| Crystal | Case | Theory | Remark | Result |
|---|---|---|---|---|
| reaction of H3O⁺(aq) with the In2O3 model cluster In(OH)F(H2O)-OIn(OH)2(H2O) that hydrolyzes the In–O bond | hydrolysis reaction, 3 additional explicit waters, etchant concentration 1 mol/L | ωB97M-V/SMD//B3LYP-D4 | this method missed its lab check; the metal has fewer neighbors than in many solids, so may react far more easily than its film; the metal may hold too few waters; ωB97M-V's barriers on metals are below measured ones; forms with a further bridge, which can be much lower, were left out | Gibbs energy barrier at 25 °C (largest rise from the reactants or any minimum reached first) 42.4 kJ/mol; log10 of the Eyring rate per bond in s⁻¹ (25 °C, 1 mol/L of etchant) 5.4 |
| the aqueous cleavage of the Si-C bond of Si(OH)3-CH2SiH3 (a cluster model of SiC or SiCO) by HF | 3 further explicit waters, etchant at 1 mol/L, an alternative to the lowest path found, associative path | ωB97M-V/SMD//B3LYP-D4 | this method missed its lab check | Gibbs energy barrier at 25 °C (largest rise from the reactants or any minimum reached first) 160.1 kJ/mol |
| the aqueous cleavage of the Si-O bond of Si(OH)3-OB(OH)2 (a cluster model of borosilicate glass) by two HF | 3 further explicit waters, etchant at 1 mol/L, its parts already together, associative path | ωB97M-V/C-PCM//B3LYP-D4 | this method missed its lab check | Gibbs energy barrier at 25 °C (largest rise from the reactants or any minimum reached first) 67.2 kJ/mol; log10 of the Eyring rate per bond in s⁻¹ (25 °C, 1 mol/L of preassociated etchant) 1.0 |
| HF2⁻-induced Si–N bond scission at the SiF2-NH unit of the silicon nitride model ring SiF2NH(SiH2NH) in water | associative pathway, 3 additional explicit waters, etchant concentration 1 mol/L | ωB97M-V/C-PCM//B3LYP-D4 | this method missed its lab check; rough, as its top isn't a saddle; ωB97M-V's Si-N barriers are far below those from measured etch rates | Gibbs energy barrier at 25 °C (largest rise from the reactants or any minimum reached first) 31.7 kJ/mol; log10 of the Eyring rate per bond in s⁻¹ (25 °C, 1 mol/L of etchant) 7.2 |
| the aqueous cleavage of the Si-Si bond of SiH(SiH3)2-SiH3 (a cluster model of silicon) by water | 1 further explicit water, in pure water, direct path with no adduct | r2SCAN-D4/SMD//B3LYP-D4 | this method missed its lab check; a structure keeps a stray imaginary mode | Gibbs energy barrier at 25 °C (largest rise from the reactants or any minimum reached first) 159.2 kJ/mol; log10 of the Eyring rate per bond in s⁻¹ (25 °C, in pure water) -15.1 |
| Si–C bond scission by water in the low-k SiOCH cluster model Si(CH3)(OH)2–CH3 under aqueous conditions | cluster + 3 explicit waters, pure water medium, dissociative | ωB97M-V/SMD//B3LYP-D4 | this method missed its lab check | Gibbs energy barrier at 25 °C (largest rise from the reactants or any minimum reached first) 202.9 kJ/mol; log10 of the Eyring rate per bond in s⁻¹ (25 °C, in pure water) -22.7 |
| the aqueous oxidation of the Si-Si bond of SiF3-SiF3 (a cluster model of silicon) by peracetic acid | 3 further explicit waters, etchant at 1 mol/L, multistep oxidation | ωB97M-V/C-PCM//B3LYP-D4 | this method missed its lab check | Gibbs energy barrier at 25 °C (largest rise from the reactants or any minimum reached first, even off the path) 18.3 kJ/mol; log10 of the Eyring rate per bond in s⁻¹ (25 °C, 1 mol/L of etchant) 9.6 |
| the aqueous cleavage of the Si-O bond of Si(OH)3-OSi(CH3)3 (a cluster model of a silylated oxide or low-k film) by HF2⁻ | 3 further explicit waters, etchant at 1 mol/L, associative path | LC-ωPBE-D3(BJ)/SMD//B3LYP-D4 | this method missed its lab check | Gibbs energy barrier at 25 °C (largest rise from the reactants or any minimum reached first) 89.4 kJ/mol; log10 of the Eyring rate per bond in s⁻¹ (25 °C, 1 mol/L of etchant) -2.9 |
| aqueous cleavage of the Si-C bond of SiF3-CH=CH2 (a cluster model of a low-k film, as made or after a plasma) by F⁻ | 3 additional explicit waters, etchant concentration 1 mol/L, associative mechanism, alternative to the lowest-energy path located | ωB97M-V/SMD//B3LYP-D4 | this method missed its lab check; rough, as a constrained structure stands in for a saddle | Gibbs energy barrier at 25 °C (largest rise from the reactants or any minimum reached first) 118.2 kJ/mol |
| SiH2(OH)-GeH3 + OH⁻ + N(CH3)4⁺ reaction (aqueous, Si-Ge cleavage, SiGe cluster model) | explicit solvation by 3 extra waters, 1 molar etchant in preassociated form, associative channel | r2SCAN-D4/SMD//B3LYP-D4 | this method missed its lab check; ωB97M-V's barriers for Ge and SiGe are far above those from measured etch rates | Gibbs energy barrier at 25 °C (largest rise from the reactants or any minimum reached first) 52.7 kJ/mol; log10 of the Eyring rate per bond in s⁻¹ (25 °C, 1 mol/L of preassociated etchant) 3.6 |
| the aqueous oxidation of the Ge-Si bond of Ge(OH)F2-SiH3 (a cluster model of SiGe) by H2O2 | 3 further explicit waters, etchant at 1 mol/L, an alternative to the lowest path found, multistep oxidation | ωB97M-V/C-PCM//B3LYP-D4 | this method missed its lab check; rough, as a constrained structure stands in for a saddle; probably too high, as this functional overestimates saddles with a long O-O bond; ωB97M-V's barriers for Ge and SiGe are far above those from measured etch rates | Gibbs energy barrier at 25 °C (largest rise from the reactants or any minimum reached first) 84.4 kJ/mol |
| aq. HO2⁻ oxidation of SiF3-SiH2F (Si-Si bond, Si cluster model) | microsolvated by 3 additional H2O, c(etchant) = 1 mol/L, oxidation in multiple steps | DLPNO-CCSD(T)/CBS//B3LYP-D4 plus ωB97M-V/SMD solvation | this method missed its lab check | Gibbs energy barrier at 25 °C (largest rise from the reactants or any minimum reached first) 52.6 kJ/mol; log10 of the Eyring rate per bond in s⁻¹ (25 °C, 1 mol/L of etchant) 3.6 |
| OH⁻(aq) with N(CH3)4⁺(aq) cleaving the Si-Si bond of SiF-Si at a corner of a ten-atom silicon cluster capped with H modelling a (111) surface | explicit solvation by 3 extra waters, 1 molar etchant in preassociated form, associative channel | ωB97M-V/SMD//B3LYP-D4 | this method missed its lab check | Gibbs energy barrier at 25 °C (largest rise from the reactants or any minimum reached first) 42.2 kJ/mol; log10 of the Eyring rate per bond in s⁻¹ (25 °C, 1 mol/L of preassociated etchant) 5.4 |
| reaction of the F⁻ anion with Ge(SiH3)3–OH (model compound for SiGe) that cleaves the Ge–O linkage in water | associative pathway, 3 additional explicit waters, etchant concentration 1 mol/L | ωB97M-V/SMD//B3LYP-D4 | this method missed its lab check; rough, as its top isn't a saddle | Gibbs energy barrier at 25 °C (largest rise from the reactants or any minimum reached first) 80.2 kJ/mol; log10 of the Eyring rate per bond in s⁻¹ (25 °C, 1 mol/L of etchant) -1.3; log10 of the second-order Eyring rate constant per bond in L mol⁻¹ s⁻¹ (25 °C, dilute limit) -1.3 |
| Si–C bond scission in Si(OH)F2–CH3 (low-k SiCOH cluster model) by HF together with H3O⁺ in water | explicit solvation by 3 extra waters, 1 molar etchant in preassociated form, associative channel | PBE0-D3(BJ)/SMD//B3LYP-D4 | this method missed its lab check | Gibbs energy barrier at 25 °C (largest rise from the reactants or any minimum reached first) 149.1 kJ/mol; log10 of the Eyring rate per bond in s⁻¹ (25 °C, 1 mol/L of preassociated etchant) -13.3 |
| HF-assisted hydrolysis of the Si-Br bond of SiH2(SiH3)-Br (cluster model of halogen-etched Si) in water | associative pathway, 3 additional explicit waters, etchant concentration 1 mol/L | ωB97M-V/C-PCM//B3LYP-D4 | this method missed its lab check; another of the molecules may react from a side branch more easily; rough, as its top isn't a saddle | Gibbs energy barrier at 25 °C (largest rise from the reactants or any minimum reached first) 35.9 kJ/mol; log10 of the Eyring rate per bond in s⁻¹ (25 °C, 1 mol/L of etchant) 6.5 |